Computed values

An O atom (of a hydroxyl; neighbours In at 2.12 Å (which has 6 O), In at 2.27 Å (5 O), In at 2.31 Å (6 O); H at 1.002 Å; 1.0 Å from the defect) at interstitial H (charge +1; as a hydroxyl; nearest metals In at 2.7 Å, In at 2.7 Å, In at 2.8 Å, In at 2.8 Å and In at 2.9 Å) in amorphous In-Ga-Zn oxide (In:Ga:Zn = 10:1:1) was studied in r2SCAN with half a core hole (remark: such values missed their lab check; a learned potential made the glass), where its oxygen K-edge absorption threshold shift ΔE relative to the same atom in the absence of the defect equals 2.19 eV and its ΔE_centroid (O K-edge XAS, relative to the same atom without the defect) equals 1.69 eV.

An O atom (of a hydroxyl; neighbours In at 2.12 Å (which has 5 O), In at 2.16 Å (5 O), Zn at 2.46 Å (5 O); H at 1.040 Å; 1.04 Å from the defect) at interstitial H (charge +1; as a hydroxyl; nearest metals Zn at 2.4 Å, In at 2.5 Å, Zn at 2.6 Å, In at 2.7 Å and Zn at 2.7 Å) in amorphous indium zinc oxide with an atomic In:Zn ratio of 1:1 was studied in LAK with a full core hole on r2SCAN geometries (remark: such values missed their lab check; a learned potential made the glass; includes a lasting rearrangement of the glass), where its oxygen K-edge absorption threshold shift ΔE relative to the same atom in the absence of the defect equals 1.63 eV and its ΔE_centroid (O K-edge XAS, relative to the same atom without the defect) equals 1.50 eV.

An O atom (neighbours In at 2.06 Å (which has 5 O), In at 2.13 Å (5 O), In at 2.21 Å (5 O), In at 2.45 Å (5 O); 2.4 Å from the defect) at an O vacancy (charge +2; the missing O was bonded to 2 In and 2 Ga; nearest metals Ga at 2.2 Å, In at 2.3 Å, In at 2.5 Å, Ga at 2.8 Å and Zn at 3.3 Å) in In-Ga-Zn oxide (amorphous, 4:1:1 metal atomic ratio) was studied in r2SCAN with a full core hole (remark: such values missed their lab check; a learned potential made the glass; includes a lasting rearrangement of the glass), where its oxygen K-edge absorption threshold shift ΔE relative to the same atom in the absence of the defect equals 0.13 eV and its ΔE_centroid (O K-edge XAS, relative to the same atom without the defect) equals -0.10 eV.

The O atom (of those within 4 Å) whose 1s level changes most at an O vacancy (charge 0) in amorphous Ga2O3 was studied in LAK with a full core hole on r2SCAN geometries (remark: such values missed their lab check; a learned potential made the glass; some sites include a lasting rearrangement of the glass), where its avg. O K-edge XAS ΔE_onset (17 sites, ref. same atom without defect) equals -0.38 eV, its shift of the O K-edge absorption threshold with respect to the same atom in the absence of the defect, minimum across 17 sites equals -1.17 eV, its shift in the O K-edge onset energy relative to the same atom in the defect-free structure, highest value among 17 sites equals 0.50 eV, its 1σ width of the distribution of O K-edge absorption onset shifts over 17 sites equals 0.45 eV, its shift of the onset of the O K-edge absorption (relative to the same atom without the defect, mean over the 12 sites where it's bonded to 3 Ga) equals -0.29 eV and its shift of the onset of the O K-edge absorption (relative to the same atom without the defect, mean over the 3 sites where it's bonded to 4 Ga) equals -0.30 eV.